DFT results

Formula & Case & Theory & Remark & Gallium-71 quadrupolar coupling C_Q [MHz] \\
\hline
low-density a-InGaZnO$_{4}$ (ρ = 4.75 g/cm³) & Ga atom (bonded to 4 O at 1.84 to 1.91 Å), sample 3, generated by quenching, no defect introduced & HSE06 on r²SCAN geometries & such values missed their lab check; a learned potential made the glass & 21.8 \\